Calculated properties

MoF6 on a GaN(0001) slab with NH2 on three out of four top Ga atoms and NH3 on the others (molecular adsorbate, areal density 0.95 nm⁻²) was studied in r2SCAN+rVV10 (remark: the gap nearly closes, so it's sensitive to the cell and method; the slab has an unscreened polarization field), where its shortest nonbonded distance from adsorbate F to surface H equals 2.43 Å and its largest change in Mo-F bond length on adsorption equals 0.030 Å.